DFT results

formula	space group	case	method	remark	result	experiment
hexagonal Ni₆TlIn₃	P6₃/mmc	-	DFT (PBE)	-	V/N 15.7 Å3/atom	-
trigonal Sn₄S₃Se₄Te	P3m1	-	PET-OMAD-S (machine-learned potential)	doubtful: it includes the strain energy of another functional's geometry	formation energy per atom -0.14 eV atom⁻¹	-
4H-ZnS	P6₃mc	+0.75% biaxial strain in the (0001) plane	DFT (PBEsol)	-	hole effective mass (harmonic mean over directions) 0.390 mₑ; strain energy per atom 0.937 meV/atom; average in-plane stress (σxx + σyy)/2 (tensile > 0) 1.165 GPa	unstrained ZnS (phase not stated): hole mass = 0.57 m_e (weighted average)
t-Se	-	-0.75% uniaxial strain along [11-20]	r2SCAN+D3(BJ)	-	lattice constant c 5.026 angstrom; calculated density 4.871 g/cc; average nearest-neighbor distance 2.384 angstrom; shortest bond length from Se to its first coordination sphere 2.384 angstrom; longest center-to-vertex distance in the Se coordination polyhedron 2.384 angstrom; avg. transverse strain εT 0.214 %	unstrained Se (hexagonal (metallic), P3121): density = 4.79 g/cm³; unstrained Se (metallic, hexagonal A8, P3121): a = 4.364, c = 4.959 Å (298 K)